First-principles data

| Compound | System | Theory | Seebeck coefficient at 600 K (doping 1e+18 per cm³) [μV/K] | Seebeck coefficient at 600 K (doping 1e+19 per cm³) [μV/K] | Seebeck coefficient at 600 K (doping 1e+20 per cm³) [μV/K] | Seebeck coefficient at 600 K (doping 1e+21 per cm³) [μV/K] |
|---|---|---|---|---|---|---|
| smithsonite (zinc(II) carbonate) | p-type carriers | r2SCAN+SOC | 804 | 605 | 408 | 214 |